When K2InMoF6 (Pmmn) is calculated with r2SCAN+U, the magnetization M is 0.30 μ_B/atom.

When Mn₂Rh₃Pt₄ (C2/m) is calculated with r2SCAN, the maximum local spin magnetic moment μ_spin within a sphere is 3.93 Bohr magnetons.

We ran r2SCAN on Sc₂(SO₃)₃ (P6₃/m) and found that its average partial charge on scandium by Bader partitioning is 2.19 e, its average partial charge on sulfur by Bader partitioning is 2.68 e and its average partial charge on oxygen by Bader partitioning is -1.38 e.

When Li₂SnGeSe₄ (Cm) is calculated with r2SCAN+rVV10 shifted to the HSE06 gap, the principal index of refraction at λ = 589 nm with vibration direction 63° from c is 3.00, the n (λ = 589 nm, E at 24° to a) is 3.17 and the RI at 589 nm (along b) is 3.75.

We ran r2SCAN on YbMnSb₂ (P4/nmm) and found that its incompressibility is 46 GPa.

When KLiBe₂F₆ (C2/c) is calculated with r2SCAN, the absolute value of eQV_zz/h at the lithium nucleus is 0.074 MHz, the highest nuclear quadrupole resonance frequency of lithium is 0.039 MHz, the V_zz at the Be nucleus is -0.43 ×10²¹ V/m², the Be-site field-gradient asymmetry parameter is 0.44, the absolute value of eQV_zz/h at the beryllium nucleus is 0.545 MHz and the highest nuclear quadrupole resonance frequency of beryllium is 0.281 MHz.

When LaMnSbO (P4/nmm) is calculated with r2SCAN, the conduction-band effective mass parallel to the ab plane is 2.4 m₀ and the m_e* along c is 3.1 m₀.

When La₆BiAs₃Te₂ (C2/m) is calculated with r2SCAN+rVV10, the ρλ figure of merit along the worst transport axis is 31.4 ×10⁻¹⁶ Ω m².